Sc2CSe (#166) was studied in r2SCAN, where its net magnetic moment μ equals 0.00 μB/atom.
Within PBE, Cs2PbI4 (#227) is found to have a net magnetic moment μ of 0.00 μB/atom.
YFeCoSi2 (#129) was studied in r2SCAN (remark: the magnetic order is undecided), where its net magnetic moment μ equals 0.00 μB/atom.
KSbS2 (Cc) was studied in r²SCAN+rVV10, where its net magnetic moment μ equals 0.00 μB/atom.
Within r2SCAN, β-Sn (#141) is found to have a net magnetic moment μ of 0.00 μB/atom.
Within r²SCAN+rVV10, MgNbS2Cl (#156) is found to have a net magnetic moment μ of 0.00 μB/atom.
Within r2SCAN, RbPaS3 (#140) is found to have a net magnetic moment μ of 0.00 μB/atom.
Within r2SCAN, IrOsO4 (#65) is found to have a net magnetic moment μ of 0.00 μB/atom.
Within r²SCAN+U, NiFeO(AsO4) (#12) is found to have a net magnetic moment μ of 0.00 μB/atom.
Sc3AlO6 (#146) was studied in PBE, where its net magnetic moment μ equals 0.00 μB/atom.
LiRhCd2 (Fm-3m) was studied in r2SCAN, where its net magnetic moment μ equals 0.00 μB/atom.
Cs12Ag6F19 (#11) was studied in r2SCAN (remark: the magnetic order is undecided), where its net magnetic moment μ equals 0.03 μB/atom.
Within r2SCAN, Sr2LaTaO6 (#87) is found to have a net magnetic moment μ of 0.00 μB/atom.
Within r2SCAN, LiInSe2 (P-4m2) is found to have a net magnetic moment μ of 0.00 μB/atom.
Fe4Ga (#166) was studied in r2SCAN, where its net magnetic moment μ equals 2.01 μB/atom.
Within PBE, LaY4Co2 (C2/c) is found to have a net magnetic moment μ of 0.00 μB/atom.
Li4Mg3Hg2 (#146) was studied in r2SCAN, where its net magnetic moment μ equals 0.00 μB/atom.
Within r2SCAN, Fe3Ir3Ga2 (#129) is found to have a net magnetic moment μ of 1.24 μB/atom.
SmMnO3 (#148) was studied in r²SCAN+U (remark: 4f moments left out), where its net magnetic moment μ equals 0.80 μB/atom.
AlU3O6(OH)6 (R-3) was studied in r2SCAN, where its net magnetic moment μ equals 0.00 μB/atom.
RbFeO2 (Pnma) was studied in PBE, where its net magnetic moment μ equals 0.00 μB/atom.
Within r²SCAN+U, K3CoO2(O2) (#51) is found to have a net magnetic moment μ of 0.50 μB/atom.
LuTaO4 (#36) was studied in HSE06, where its net magnetic moment μ equals 0.00 μB/atom.
HgMnV2O6 (#141) was studied in r²SCAN+U, where its net magnetic moment μ equals 0.00 μB/atom.